| formula | case | theory | remark | ¹⁷O QCC (C_Q) [MHz] | EFG asymmetry parameter η |
|---|---|---|---|---|---|
| amorphous InGaZnO4 | O atom (bonded to 1 Ga and 2 Zn at 1.79 to 1.94 Å), defect-free, quenched sample 8 | r²SCAN | such values missed their lab check; a learned potential made the glass; the sign means little, as η is near 1 | -3.00 | 0.93 |